| compound | system | method | remark | energy of the initial state relative to the neutral dangling bond alone, H2 in the gas and a hole at the valence edge of Si0.25Ge0.75 [eV] |
|---|---|---|---|---|
| Ge_2Si≡Ge• defect near the interface of SiO2 on unstrained Si0.25Ge0.75(001) | 0.5 Å into the Si0.25Ge0.75 from interface 2, total charge +1, reaction: Ge-H + H in a bond of the channel → bare Ge + H2 | HISS | one path at one site in one model; the reactants have a lower arrangement; the same calculation in HSE06 missed its lab check | -0.04 |